Calculated properties

Calculations on Cd replacing Ge in argutite (GeO2) (lowest-energy configuration for each charge state) with HSE06 (remark: the supercell may bias an open shell's anisotropy; not checked against measurements) yield a Fermi level above EV at which the stable charge state changes between 0 and -1, for a hydrostatic volume change of -1.5% of 0.808 eV, a Fermi level above EV at which the stable charge state changes between 0 and -1, for a hydrostatic volume change of +1.5% of 0.639 eV, a thermodynamic transition level ε(0/-1) relative to the valence band maximum under -2% biaxial strain in the (001) plane of 0.995 eV, a thermodynamic transition level ε(0/-1) relative to the valence band maximum under +2% biaxial strain in the (001) plane of 0.491 eV, a CTL (0/-1) referenced to the valence band edge at -1% strain, uniaxial loading along [100] of 0.763 eV and a CTL (0/-1) referenced to the valence band edge at +1% strain, uniaxial loading along [100] of 0.693 eV.
Calculations on an O atom (bonded to 3 Ga at 1.83 to 1.93 Å) in amorphous In-Ga oxide (In:Ga = 2:1) (defect-free, quenched sample 3) with HSE06 on r²SCAN geometries (remark: such values missed their lab check; a learned potential made the glass) yield a C_Q(¹⁷O) of 7.12 MHz.
Calculations on the Hf(0001)/w-ZnO(0001)/Hf(0001) junction in short circuit (8 cation monolayers (ML), hcp Hf lattice-matched to the film by strain, one domain) with PBEsol on r²SCAN+rVV10 geometries (remark: the same calculation in HSE06 missed its lab check; an interface reacted; sensitive to the k-mesh; a band edge is near the Fermi level in r2SCAN+rVV10, so carriers may spill into the film) yield an electron SBH at the interface on the tail side of the polarization vector of -0.47 eV, an electron injection barrier at the electrode to which the polarization points of -0.25 eV, a hole Schottky barrier height with polarization pointing away from the interface of 1.17 eV and a depth of the valence-band maximum below the electrode Fermi level (P toward the interface) of 0.96 eV.
Calculations on the band of the symmetric Si-C stretch of CH3 bonded to Si (mixed with the symmetric Si-O stretch of O bonded to two Si; one mode per cell) at the reacting site after the step O-H* + SiMe3(NMe2) → O-SiMe3* + HNMe2 on α-quartz SiO2(10-10) with 7.6 vicinal silanols per nm² (1.3 nm² cell) with PBEsol (remark: not checked against measurements; the product may have lower forms; less sure, as it couples to atoms that were held; rough, from few k-points) yield an infrared band strength per cell, summed over the two in-plane axes of 23 km/mol.
Calculations on a C atom (bonded to H and 2 C, and to Si of the surface; one of 2 alike) of intact adsorbed aniline on adsorbate-free Si(100) with buckled Si-Si dimers in a p(2×2) arrangement (adsorption density 0.85 nm⁻²) with r²SCAN ΔSCF on r²SCAN+rVV10 geometries (remark: not checked against measurements) yield a C 1s binding energy shift referenced to the C bonded to H and 2 C in gas-phase C6H5NH2, average of 2 such atoms of -0.19 eV, an initial-state part of the C 1s shift (relative to C bonded to H and 2 C in gaseous aniline, a mean over 2 such atoms) of 1.76 eV and a final-state (screening) part of the C 1s shift (relative to C bonded to H and 2 C in gaseous aniline, a mean over 2 such atoms) of -1.95 eV.
With binary-encounter-Bethe (BEB) theory on G0W0 levels//ωB97X-D3(BJ), we obtain for gaseous MoO2Br (name: bromodioxomolybdenum) (remark: not checked against measurements) a total electron impact ionisation cross-section at 70 eV of 11.3 Å², a total electron impact ionisation cross-section at 100 eV of 11.2 Å², a total electron impact ionisation cross-section at 200 eV of 9.16 Å², a total electron impact ionisation cross-section at 500 eV of 5.53 Å² and a total electron impact ionisation cross-section at 1000 eV of 3.39 Å².
Calculations on the F–S complex (F(i)–S(Ge)) in diamond-cubic Ge in Fd-3m, #227 (N↑ − N↓ equivalent to 1 μB at q = 0 and 0 μB at q = -1) with DD-r²SCAN (remark: one charge is never the lowest (negative U); it has rearranged away from the named sites; one vibration describes it poorly; from an extrapolated curve; such barriers missed their lab check, and real ones can be far lower) yield a Marcus-theory energy barrier to electron capture, initial charge 0 of 0.05 eV, an Eb,p (classical, CC diagram, q = -1 before capture) of 0.04 eV and a Marcus activation energy for hole capture by the defect in charge state -1 of 0.03 eV.
With harmonic transition-state theory on r²SCAN+rVV10//rev-vdW-DF2, we obtain for the elementary step Ni(CH3C(O)CHC(CH2)O)_ad → Ni_ad + CH3C(O)CHC(CH2)O_ad on aluminum-terminated NiAl(100) (remark: the same calculation in rev-vdW-DF2 missed its lab check on barriers) a log₁₀ of the forward rate constant kf (s⁻¹) at 200 °C of 0.5, a log₁₀ of the forward rate constant kf (s⁻¹) at 300 °C of 2.6, a log₁₀ of the forward rate constant kf (s⁻¹) at 400 °C of 4.1 and a log10(k_rev/s⁻¹) at 300 °C, per site at unit coverages of 0.5.
Calculations on a Cl atom (bonded to Mo; 2.4 Å above the adsorbate-free surface's top heavy atom) of intact adsorbed MoOCl4 on pristine monoclinic HfO2(-111) (adsorption density 0.76 nm⁻²) with r²SCAN on r²SCAN+rVV10 geometries yield a ground-state Bader charge of Cl of -0.45 e, a Q_Bader of Cl (final state, incl. core-hole charge) of 0.11 e and a ΔN_Bader of the adsorbate (core-hole state minus ground state, overestimates charge transfer) of 0.23.
With BEEF-vdW on rev-vdW-DF2 geometries, we obtain for an ordered monolayer of the alcohol C8H18O (R-OH → RO* + ½ H2, R = octyl) on pristine Ir(111) (surface density 3.93 molecules per nm², 1 in each cell) (remark: not checked against measurements) a WF of the uncoated surface of 5.71 eV.
Calculations on the reactant complex of the gas-phase protolysis Mo((CH3)3CN)2Cl2 + HCOOH → Mo((CH3)3CN)2(HCOO)Cl + HCl (singlet spin state) with r²SCAN-D4//ωB97X-D3(BJ) (remark: not checked against measurements) yield a 298 K enthalpy referenced to the isolated reactants of -41.4 kJ mol⁻¹.
Calculations on an isolated 1.62 nm thick (10-10) slab of hexagonal NbSi2 in P6222, #180 (23 atomic planes, both surfaces truncated at the Si plane 0.66 Å above the next Si plane, current in the [0001] direction at 300 K) with PBEsol + non-self-consistent spin-orbit coupling on rescaled r²SCAN geometries (remark: not checked against measurements) yield a conductance per unit width in the ballistic limit of 5.82 G₀/nm, an area-specific ballistic conductance G_bal/A of 0.280 ×10¹⁵ S/m², a Sharvin conductance per unit area relative to the bulk value of 0.797 and an electrical conductivity normalized to the bulk value for the same constant relaxation time of 0.307.
Calculations on the O–Mg complex (O(N)–Mg(B)) in h-BN in P63/mmc, #194 (at the measured lattice, charge +1, spin 1/2, about Cs symmetry, nucleus: N with 3 B at 1.44 to 1.45 Å, 2.43 Å from the atom with the most spin, mean of 2 alike, the lower in isotropic coupling's size of 2 such) with r²SCAN on HSE06 geometries (remark: the sign means little, as η is near 1) yield a ¹⁴N quadrupole coupling constant e²qQ/h of 0.21 MHz.
Calculations on a single Co adatom on one-layer MoSe2 with rev-vdW-DF2 (remark: the same calculation in r2SCAN+rVV10 missed its lab check on metal adatoms) yield an adsorption energy referenced to the isolated gas-phase atom (negative if bound) of -2.326 eV.
With r²SCAN, we obtain for an O atom (bonded to 2 In and 1 Ga; 3.85 Å from the defect) at an O vacancy holding one H (charge -1; as H on metal; the missing O was bonded to 1 Ga and 2 Zn; nearest metals Zn at 1.6 Å, Ga at 1.6 Å, Zn at 2.6 Å, Zn at 2.7 Å and Zn at 3.4 Å) in amorphous 2:1:1 indium-gallium-zinc oxide (remark: such values missed their lab check; a learned potential made the glass; it may ionize in a larger cell; metals trap two of the electrons, and in HSE06 such forms are almost never as stable as charge +1) a C_Q(¹⁷O) of 4.95 MHz and a η (EFG) of 0.77.
With PBEsol, we obtain for Nb diffusion along the Σ7 (321)[-111] symmetric tilt grain boundary in bcc Mo (remark: the same calculation in r2SCAN missed its lab check; may depend on the cell's width) an activation energy in the easiest direction minus the bulk value of -1.17 eV and a Qgb − Qv + E_seg (minimum over directions, E_seg < 0 for segregation) of -1.44 eV.